Calculated properties

We ran DFT (PBE) on Ti4Co5Ni (P4/mmm) and found that its density of electronic states g(E) within roughly 0.2 eV on either side of the Fermi level is 1.149 states/eV per atom, its spin polarization near the Fermi level is -19.52 % and its maximum site-projected spin moment is 0.523 Bohr magnetons.
We ran GFN1-xTB (tight binding) on In3Al2P5 (R3m) (under biaxial strain of -1.2% in the (0001) plane) and found that its average volume per atom is 23.9 Å^3/atom.